First-principles data

| formula | method | remark | result |
|---|---|---|---|
| SnSe2 on BiTeI | r2SCAN+rVV10 with HSE06 band edges | this method failed a lab check: barrier for holes | valence-band offset (BiTeI minus SnSe₂) 0.183 eV |
| MoSeTe/BiClTe heterobilayer | r2SCAN+rVV10 with HSE06 band edges | this method failed a lab check: barrier for holes | valence-band offset (BiClTe minus MoSeTe) -0.860 eV |
| BiITe/WSi₂N₄ heterobilayer | r2SCAN+rVV10 with HSE06 band edges | this method failed a lab check: barrier for holes | valence-band offset (WSi₂N₄ minus BiITe) -0.002 eV |
| MoSe₂/Bi₂Te₃ heterobilayer | r2SCAN+rVV10 with HSE06 band edges | this method failed a lab check: barrier for holes | valence-band offset (Bi₂Te₃ minus MoSe₂) 0.049 eV |
| BiTeCl/WTe₂ heterobilayer | r2SCAN+rVV10 with HSE06 band edges | unreliable, as it has next to no gap; this method failed a lab check: barrier for holes | valence-band offset (WTe₂ minus BiTeCl) 2.382 eV |
| BiTeBr/BiTeI heterobilayer | r2SCAN+rVV10 with HSE06 band edges | this method failed a lab check: barrier for holes | valence-band offset (BiTeI minus BiTeBr) 0.612 eV |
| BiTeCl/MoS₂ heterobilayer | r2SCAN+rVV10 with HSE06 band edges | this method failed a lab check: barrier for holes | valence-band offset (MoS₂ minus BiTeCl) 0.920 eV |
| MoSi₂N₄/Bi₂Te₂Se heterobilayer | r2SCAN+rVV10 with HSE06 band edges | this method failed a lab check: barrier for holes | valence-band offset (Bi₂Te₂Se minus MoSi₂N₄) 0.424 eV |
| BiTeBr on BiOBr | r2SCAN+rVV10 with HSE06 band edges | this method failed a lab check: barrier for holes | valence-band offset (BiOBr minus BiTeBr) -0.991 eV |
| Bi₂Se₃/MoSi₂N₄ heterobilayer | r2SCAN+rVV10 with HSE06 band edges | this method failed a lab check: barrier for holes | valence-band offset (MoSi₂N₄ minus Bi₂Se₃) 0.305 eV |
| WSeTe/BiTeI heterobilayer | r2SCAN+rVV10 with HSE06 band edges | unreliable, as it has next to no gap; this method failed a lab check: barrier for holes | valence-band offset (BiTeI minus WSeTe) -1.576 eV |
| ZnPS₃/GaS heterobilayer | r2SCAN+rVV10 with HSE06 band edges | this method failed a lab check: barrier for holes | valence-band offset (GaS minus ZnPS₃) -0.040 eV |
| PbBi2Te4 on WSi2N4 | r2SCAN+rVV10 with HSE06 band edges | this method failed a lab check: barrier for holes | valence-band offset (WSi₂N₄ minus PbBi₂Te₄) -0.203 eV |
| MoSi2N4 on BiTeCl | r2SCAN+rVV10 with HSE06 band edges | unreliable, as it has next to no gap; this method failed a lab check: barrier for holes | valence-band offset (BiTeCl minus MoSi₂N₄) -1.247 eV |
| MoTe₂/BiTeI heterobilayer | r2SCAN+rVV10 with HSE06 band edges | unreliable, as it has next to no gap; this method failed a lab check: barrier for holes | valence-band offset (BiTeI minus MoTe₂) -1.181 eV |
| GeBi₂Te₄/Sb₂Te₂Se heterobilayer | r2SCAN+rVV10 with HSE06 band edges | this method failed a lab check: barrier for holes | valence-band offset (Sb₂Te₂Se minus GeBi₂Te₄) 0.131 eV |
| SnS₂/Bi₂Te₂Se heterobilayer | r2SCAN+rVV10 with HSE06 band edges | this method failed a lab check: barrier for holes | valence-band offset (Bi₂Te₂Se minus SnS₂) 1.690 eV |